DFT results

* In4SbAs3 (space group P-43m): DFT-PBE crystal density 5.336 g/cm³, mean nearest-neighbour distance 2.717 angstrom, a 6.306 angstrom, average nearest-neighbor distance at the 4-coordinate In site 2.732 angstrom